## rock salt GaN with Sc on 12.5% of the cation sites, stress-free, one quasi-random Ga42Sc6N48 cell
r²SCAN+rVV10 results
remark: this method missed its lab check
energy relative to the wurtzite phase: 665.1 meV per formula unit

## rock salt AlN with Mg on 16.7% of the cation sites and V on 8.33% of the cation sites, stress-free, one quasi-random Al36Mg8V4N48 cell
r²SCAN results
remark: the same calculation in r2SCAN+rVV10 missed its lab check
energy relative to the wurtzite phase: 239.9 meV per formula unit

## zinc blende ZnO with uncompensated vacancies on 2.08% of the O sites, unstrained Zn48O47 supercell
GGA-PBEsol results
remark: not checked against measurements
energy relative to the wurtzite phase: 12.2 meV per formula unit

## indium-doped GaN, hexagonal BN-like polymorph with planarity enforced, 33.3% cation-site doping, 0 GPa, Ga32In16N48 quasirandom supercell, single configuration
GGA-PBEsol results
remark: not checked against measurements
energy relative to the wurtzite phase: 405.5 meV per formula unit

## rock salt Al0.67Sc0.33N with P on 8.33% of the anion sites, stress-free, one quasi-random Al32Sc16P4N44 cell
r²SCAN results
remark: the same calculation in r2SCAN+rVV10 missed its lab check
energy relative to the wurtzite phase: 259.4 meV per formula unit

## lanthanum-doped AlN, hexagonal BN-like polymorph with planarity enforced, 4.17% cation-site doping, 0 GPa, Al46La2N48 quasirandom supercell, single configuration
GGA-PBEsol results
remark: not checked against measurements
energy relative to the wurtzite phase: 224.4 meV per formula unit

## Y-doped rocksalt AlN with 25% of the cation sites substituted, 0 GPa, Al36Y12N48 quasirandom supercell, single configuration
r²SCAN results
remark: the same calculation in r2SCAN+rVV10 missed its lab check
energy relative to the wurtzite phase: 381.5 meV per formula unit

## cubic (B1) GaN with 18.8% Zn on the cation sublattice and 6.25% compensating vacancies on the N sublattice, 0 GPa, Ga39Zn9N45 quasirandom supercell, single configuration
DFT-LDA results
remark: the same calculation in r2SCAN+rVV10 missed its lab check
energy relative to the wurtzite phase: 635.4 meV per formula unit

## cadmium-doped ZnO, hexagonal BN-like polymorph with planarity enforced, 25% cation-site doping, 0 GPa, Zn36Cd12O48 quasirandom supercell, single configuration
GGA-PBEsol results
remark: not checked against measurements
energy relative to the wurtzite phase: 107.3 meV per formula unit

## zinc-blende-type AlN alloyed with Dy at a cation fraction of 8.33%, 0 GPa, Al44Dy4N48 quasirandom supercell, single configuration
HSE06 on r²SCAN+rVV10 geometries results
remark: not checked against measurements
energy relative to the wurtzite phase: 62.9 meV per formula unit

## hexagonal AlN (layered, basal planes fixed flat) with site occupancies of 2.08% Mg (cation) and 2.08% O (anion), 0 GPa, Al47MgN47O quasirandom supercell, single configuration
HSE06 on r²SCAN+rVV10 geometries results
remark: not checked against measurements
energy relative to the wurtzite phase: 204.9 meV per formula unit

## rock salt GaN with Sc on 33.3% of the cation sites, stress-free, one quasi-random Ga32Sc16N48 cell
GGA-PBEsol results
remark: the same calculation in r2SCAN+rVV10 missed its lab check
energy relative to the wurtzite phase: 305.8 meV per formula unit

## h-BN-like bulk GaN (layers kept flat) with 12.5% of the cations replaced by Mg and 4.17% of the N atoms removed for charge compensation, 0 GPa, Ga42Mg6N46 quasirandom supercell, single configuration
GGA-PBEsol results
remark: not checked against measurements
energy relative to the wurtzite phase: 340.8 meV per formula unit

## Lu-doped rocksalt GaN with 4.17% of the cation sites substituted, 0 GPa, Ga46Lu2N48 quasirandom supercell, single configuration
DFT-LDA results
remark: the same calculation in r2SCAN+rVV10 missed its lab check
energy relative to the wurtzite phase: 803.4 meV per formula unit

## rs-AlN with 16.7 cation% Ca and 16.7 cation% Ti, 0 GPa, Al32Ca8Ti8N48 quasirandom supercell, single configuration
HSE06 on r²SCAN+rVV10 geometries results
remark: the same calculation in r2SCAN+rVV10 missed its lab check
energy relative to the wurtzite phase: 258.6 meV per formula unit

## zinc and niobium co-doped GaN, hexagonal BN-like polymorph with planarity enforced, 33.3% and 16.7% of cation sites respectively, 0 GPa, Ga24Zn16Nb8N48 quasirandom supercell, single configuration
DFT-LDA results
remark: not checked against measurements
energy relative to the wurtzite phase: 200.0 meV per formula unit